First-principles data

(111)-oriented Si with 100% of its top-layer atoms carrying one OH apiece, etch step (*Si)3Si(OH) + HF(g) + HF(g) → (*Si)3SiF + HF(g) + H2O(g) (HF replacing OH, with a second HF as the proton's relay), lateral cell size: 1.15 nm² | transition-state theory on HSE06-D3(BJ)//r²SCAN+rVV10 (remark: r2SCAN+rVV10 missed its lab check on barriers; a higher saddle may lie on the way; the products lie above the transition state) | log10(k/s⁻¹) for barrier crossing from the adsorbed state at 25 °C -7.1 | log10(k/s⁻¹) for barrier crossing from the adsorbed state at 250 °C 1.4 | log10(k/s⁻¹) for barrier crossing from the adsorbed state at 600 °C 6.0
gaseous SiH2(nPr), name: dihydrido(propyl)silicon | G0W0@ωB97X-D3(BJ)//ωB97X-D3(BJ) (remark: not checked against measurements) | electron binding energy of occupied level 13, numbered downward from the highest with degenerate levels taken together 17.3 eV | electron binding energy of occupied level 14, numbered downward from the highest with degenerate levels taken together 19.8 eV | electron binding energy of occupied level 15, numbered downward from the highest with degenerate levels taken together 22.3 eV | electron binding energy of occupied level 16, numbered downward from the highest with degenerate levels taken together 25.0 eV
SiH2CH3 on the Si-terminated CoSi2(111) surface bearing 1.3 N,N′-diisopropylacetamidinate ligands per nm², 1.49 nm² cell, iPr-amd: N,N'-diisopropylacetamidinate | rev-vdW-DF2 (remark: this method missed its lab check on clean surfaces; the clean surface's cell may differ in width) | change in E_ads with respect to the pristine surface (positive = less strongly bound) 0.23 eV
ordered Mg0.125Zn0.875Se (space group F-43m), Ge substituting for Mg (Ge_{Mg}), ordered alloy | DFT-r2SCAN | nearest-neighbour distance d_NN of Ge (neighbour: Se), charge +2 2.41 Å | magnitude of the Ge displacement from its lattice site for defect charge +2 0.01 Å | nearest-neighbour distance d_NN of Ge (neighbour: Se), charge 0 2.64 Å | magnitude of the Ge displacement from its lattice site for defect charge 0 0.21 Å